Computed values

amorphous InGaZnO4 (cooled at 270 K/ps), Ga atom (bonded to 5 O; 3.64 Å from the defect) at an O vacancy holding two H (charge +2; as one H on metal and a hydroxyl; the missing O was bonded to 2 Ga and 1 Zn; nearest metals Ga at 1.8 Å, Zn at 1.9 Å, Ga at 2.4 Å, In at 2.8 Å and Zn at 3.6 Å) | DFT-r2SCAN (remark: such values missed their lab check; a learned potential made the glass; includes a lasting rearrangement of the glass; the sign means little, as η is near 1) | nuclear quadrupole coupling constant C_Q of ⁷¹Ga: -20.3 MHz | asymmetry η<sub>Q</sub> of the quadrupole coupling tensor: 1